Simulation summary

SnTe (R3m) | r²SCAN+rVV10 | percent change of axes for 1 percent of volume (a): 0.22 | percent change of axes for 1 percent of volume (c): 0.56
Nb1 Sb2 (C2/m) | r²SCAN | percent change of axes for 1 percent of volume (a): 0.27 | percent change of axes for 1 percent of volume (b): 0.42 | percent change of axes for 1 percent of volume (c): 0.33
ordered Ba0.2Sr0.8Te (I4/mmm) | r²SCAN+rVV10 | percent change of axes for 1 percent of volume (a): 0.33 | percent change of axes for 1 percent of volume (c): 0.33
YbRh6As4 (P-6m2) | r²SCAN | percent change of axes for 1 percent of volume (a): 0.31 | percent change of axes for 1 percent of volume (c): 0.37
CaBe2N2 (I4/mcm) | r²SCAN | percent change of axes for 1 percent of volume (a): 0.16 | percent change of axes for 1 percent of volume (c): 0.68
Mg2 Mn1 O8 P2 (P21/c) | r²SCAN+U | percent change of axes for 1 percent of volume (a): 0.14 | percent change of axes for 1 percent of volume (b): 0.33 | percent change of axes for 1 percent of volume (c): 0.28
Ta2V3Si (P63/mmc) | r²SCAN | percent change of axes for 1 percent of volume (a): 0.40 | percent change of axes for 1 percent of volume (c): 0.20
Ca5FeSi6O18 (P-1) | r²SCAN+U | percent change of axes for 1 percent of volume (a): 0.24 | percent change of axes for 1 percent of volume (b): 0.37 | percent change of axes for 1 percent of volume (c): 0.39
Be2 Ge1 P4 Sn1 (I-4) | r²SCAN | percent change of axes for 1 percent of volume (a): 0.34 | percent change of axes for 1 percent of volume (c): 0.32
Be1 Mg1 Se2 (I-42d) | r²SCAN | percent change of axes for 1 percent of volume (a): 0.27 | percent change of axes for 1 percent of volume (c): 0.45
La3Rh4Ge4 (Immm) | r²SCAN | percent change of axes for 1 percent of volume (a): 0.46 | percent change of axes for 1 percent of volume (b): 0.23 | percent change of axes for 1 percent of volume (c): 0.30
Mg5ZnO6 (C2/m) | r²SCAN | percent change of axes for 1 percent of volume (a): 0.33 | percent change of axes for 1 percent of volume (b): 0.34 | percent change of axes for 1 percent of volume (c): 0.33
Sc4InN3 (P63/mmc) | r²SCAN | percent change of axes for 1 percent of volume (a): 0.31 | percent change of axes for 1 percent of volume (c): 0.38
B1 Fe1 (Cmcm) | r²SCAN | percent change of axes for 1 percent of volume (a): 0.37 | percent change of axes for 1 percent of volume (b): 0.32 | percent change of axes for 1 percent of volume (c): 0.30
Co1 Si2 Y1 (Cmcm) | r²SCAN | percent change of axes for 1 percent of volume (a): 0.45 | percent change of axes for 1 percent of volume (b): 0.26 | percent change of axes for 1 percent of volume (c): 0.29
F11 Na1 V1 Zr2 (C2/m) | r²SCAN+U | percent change of axes for 1 percent of volume (a): 0.28 | percent change of axes for 1 percent of volume (b): 0.40 | percent change of axes for 1 percent of volume (c): 0.22